Calculated properties

HSE06 hybrid DFT gives PuGa (Pm-3m) a net spin moment of 2.72 μB/atom.